GGA-PBE predicts that V2NbTaO10 (#6) has an energy of mixing ΔE_mix (reference states: TaVO5 and NbVO5, both in space group P2/m) of 0.265 meV per atom.